First-principles data

interstitial H<sub>2</sub> in an amorphous In–Ga–Zn oxide with atomic ratio In:Ga:Zn = 5:1:6 by HSE06 (remark: a learned potential made the glass; not checked against measurements) => spread (1σ) over sites adjacent to voids in the lowest elementary-step barrier for H<sub>2</sub> cleavage into one cation-bound H and a hydroxyl at charge 0 0.24 eV, σ(min. single-hop E<sub>a</sub>) over void-adjacent sites (H<sub>2</sub> migration, q = 0) 0.34 eV